AM05 gives GaAlNAs (No. 17) ((010) in-plane biaxial strain of -2%) (remark: doubtful: the average over energy may be far from the value at the Fermi level itself, and can even change the other way) a density of states within about 0.2 eV of the Fermi energy of 0.177 states/eV per atom.

DFT-LDA gives HfSi2 (hafnium disilicide) (No. 63) (at the lattice parameters of NbSi2) a density of states within about 0.2 eV of the Fermi energy of 0.186 states/eV per atom.

rev-vdW-DF2 gives SiC (Amm2) a density of states within about 0.2 eV of the Fermi energy of 0.367 states/eV per atom.

TPSS predicts that CsCl-type iron monosilicide ((001) in-plane biaxial strain of +2%) has a density of states within about 0.2 eV of the Fermi energy of 0.336 states/eV per atom.

WC predicts that AgPdP (F-43m) has a density of states within about 0.2 eV of the Fermi energy of 0.552 states/eV per atom and an average Fermi velocity of 7.097 10⁵ m/s.

optB86b-vdW gives TiNi2 (Fd-3m) a density of states within about 0.2 eV of the Fermi energy of 1.417 states/eV per atom.

HSE06 hybrid DFT gives MnP-type palladium monosilicide (No. 62) ((001) in-plane biaxial strain of -3%, no out-of-plane cell relaxation) a density of states within about 0.2 eV of the Fermi energy of 0.213 states/eV per atom, an energy relative to the unstrained structure of 32.44 meV/atom and a direction-averaged in-plane stress σip (positive for tension) of -12.69 GPa.

HSE06 hybrid DFT gives CaLi2In (No. 225) a density of states within about 0.2 eV of the Fermi energy of 0.537 states/eV per atom and an average Fermi velocity of 5.090 10⁵ m/s.